Calculated properties

According to HSE06-D3(BJ)//r2SCAN+rVV10 with a CCSD(T) cluster correction, the etch step (*O)SiF3 + FNO(g) → *ONO + SiF4(g) (FNO breaking the last Si-O back bond; once the site has reacted with 1 HF) on α-quartz SiO2(0001) with 9.7 geminal silanols per nm² (1.44 nm² cell) (remark: not checked against measurements) has an adsorption energy before reaction (negative if bound) of -0.23 eV, a reaction energy (from the separated reactants to the separated products) of 0.27 eV and a reaction energy (from the separated reactants to the adsorbed products, before desorption) of -0.14 eV.

According to HSE06-D3(BJ)//r2SCAN+rVV10 with a CCSD(T) cluster correction, the etch step (*Ge)2(*GeH)Ge(OH) + HBr(g) → (*Ge)2(*GeH)GeBr + H2O(g) (HBr replacing OH) on Ge(100)-(2×1) saturated with coadsorbed OH and H (one of each per dimer, OH in a same-side arrangement along the row) (at the Ge that starts bonded to O at 1.80, Ge at 2.44, Ge at 2.45 and Ge at 2.52 Å, whose 1.80 Å bond breaks, 1.28 nm² cell) (remark: not checked against measurements; a proton is already shared or passed in the adsorbed state) has an adsorption energy before reaction (negative if bound) of -0.79 eV.

At the RPBE//r2SCAN+rVV10 level, the reaction SiCl4(g) → SiCl3* + Cl* (dissociative adsorption) at neighbouring atoms of two dimers in one row (bare Si and bare Si) on otherwise H-covered Si(001) with a (2×1) reconstruction (2.36 nm² cell) (remark: not checked against measurements) shows an adsorption energy before reaction (negative if bound) of 0.27 eV and a reaction energy (from the separated reactants to the product) of -1.75 eV.

At the r2SCAN+rVV10 level, the reaction Al-N-H* + TaCl5 → Al-N-TaCl4* + HCl (next cycle's ligand exchange; following N-H* + AlMe3 → N-AlMe2* + CH4 and then N-AlMe2* + NH3 → N-AlMe(NH2)* + CH4 and then N-AlMe(NH2)* + NH3 → N-Al(NH2)2* + CH4; the grafted Al is bonded to one N and two NH2 of the surface) on (0001)-oriented beta-Si3N4 with surface concentrations of 6.0 NH2/nm2 and 6.0 NH/nm2 (1.50 nm² cell) (remark: not checked against measurements; includes a rearrangement of the surface; other bonds change too) shows an adsorption energy before reaction (negative if bound) of -2.55 eV.